{"formula": "the reaction cyclo[CH2CH2CH2CHCHCH]* → chd* + H* on Rh(211)", "case": "chd: 1,3-cyclohexadiene", "xc": "RPBE//rev-vdW-DF2", "Ea from the adsorbed reactant [eV]": 0.46}